orthorhombic BaAu2SnTe4 in No. 23 | r2SCAN | E_form: -0.65 eV per atom
rhombohedral BaCaS2 in No. 166, +1.6% biaxial strain in the (0001) plane | PBEsol | softest optical mode frequency at q = 0 (negative if unstable): 105.8 cm⁻¹
monoclinic ScInS3 in No. 11 | optB88-vdW | E_form: -1.44 eV per atom
HfTi3 in Cmcm | PBEsol+DMFT | largest long-lived d-shell local moment in the paramagnetic state: 0.157 Bohr magnetons | largest instantaneous d-shell moment m_inst: 1.671 Bohr magnetons | quasiparticle mass renormalization: 1.188
Ti2Pt in I4/mmm | MACE-MPA-0 (machine-learned potential) | C44: 108.1 GPa | ν (Hill average): 0.327 | longitudinal acoustic velocity (polycrystalline average): 5.266 km/s | polycrystalline shear wave velocity: 2.670 km/s | Debye temperature (elastic): 354.0 K
monoclinic Rb2K3NaF6 in No. 5 | HSE06 | mean atomic volume: 20.5 Å³ per atom
hexagonal LuAlSn in No. 187 | HSE06 | softest optical mode frequency at q = 0 (negative if unstable): 84.74 cm⁻¹
orthorhombic Ti2TaMo3 in No. 35 | PBEsol | E_form: -0.05 eV per atom
orthorhombic CaZn4SeTe4 in No. 44 | LDA+U+SOC | computed smallest valence-to-conduction band gap at the same k-point: 0.867 eV
orthorhombic ZnSiN2, -0.5% biaxial strain in the (001) plane | r2SCAN | distance from Zn to its farthest first-shell neighbor: 2.044 Å | strain perpendicular to the (001) plane: 0.231 %
trigonal RaMgPH in No. 156 | PET-MAD-S 1.6+D3(BJ) (machine-learned potential) (remark: without LO-TO splitting) | highest Γ-point phonon frequency: 1052 cm⁻¹
GaNbO4 in F-43m | WC | effective mass of electrons: 3.55 m_e
orthorhombic CaGa2O4 in No. 63, on the lattice of CaIn2O4 | r2SCAN | computed smallest valence-to-conduction band gap at the same k-point: 1.986 eV
Hf2SSeTe2 in Pm | LDA | electronic DOS in a window of about ±0.2 eV centered on the Fermi energy: 0.181 states/eV per atom
WMoAl10 in P312 | HISS | electronic DOS in a window of about ±0.4 eV centered on the Fermi energy: 0.132 states/eV per atom
orthorhombic TiGeO4 in No. 65, on the lattice of HfGeO4 | HSE06 | computed bandgap energy: 2.56 eV